Computed values

r2SCAN meta-GGA predicts that the (1 0 0) facet of nickel bismuth oxide NiBiO4 (space group I41md) (film thickness 10.0 Å) has an IP of 6.88 eV.
N12 gives the (0 1 0) facet of yttrium scandium phosphide YSc5P6 (space group C2/m) (film thickness 16.9 Å) (remark: doubtful: it includes the strain energy of another functional's geometry) a specific surface energy of 1.60 J m-2.
HSE06 hybrid DFT predicts that the lanthanum gallium silicide La2GaSi3 (space group Fmmm) has a formation energy of -0.72 eV per atom.
DFT (PBEsol) gives the (100) surface of RbNaZnS2 (space group C2/c) (10.1 Å film) an IP of 4.81 eV.
r2SCAN meta-GGA gives the (1 0 0) facet of indium bismuth telluride InBi3Te4 (space group I4/mmm) (film thickness 12.8 Å) a mean distance to the closest neighbouring atom of 3.098 Å, a vertical distance between the film's topmost and bottommost nuclei of 10.12 Å and a minimum nearest-neighbour distance of 3.050 Å.
r2SCAN meta-GGA gives intermetallic Pd3PtNi4Sn8 (space group I4mm) (remark: doubtful: the cell and its end members may not have kept one structure) a ΔE_mix vs. P4mm PdNiSn2 and P4mm PtNiSn2 of -0.080 meV atom⁻¹.
SG4 gives the (1 0 0) facet of K2NiF4-type dicalcium silicate (space group I4/mmm) (film thickness 7.1 Å) a specific surface energy of 1.17 J m-2.
r2SCAN+D3(BJ)-ATM gives ordered WSe1.5Te0.5 (space group P2/m) a me* of 0.51 m0.
HSE06 hybrid DFT gives the (11-20) facet of strontium plutonium oxide SrPuO4 (space group R-3m) (film thickness 3.9 Å) an IP of 5.23 eV.
DFT (PBEsol) gives a (010) slab of rubidium silver chloride RbAg2Cl3 (roughly 8 angstroms thick, using the ordered phase's crystallographic axes, outermost silver atoms replaced by copper) a mean distance to the closest neighbouring atom of 2.541 Å, a geometric thickness (center to center of the outermost atoms) of 5.407 Å and a nearest-neighbour separation between a substitutional atom and the host film of 2.284 Å.
DFT (PBEsol) predicts that Sc3PdO (space group Cmcm) has a density of states within about 0.4 eV of the Fermi energy of 0.807 states/eV per atom.
HSE06 hybrid DFT predicts that the (1 0 0) facet of copper iridium sulfide CuIrS2 (space group C2/m) (film thickness 17.5 Å) has a calculated minimum direct band gap of 1.694 eV.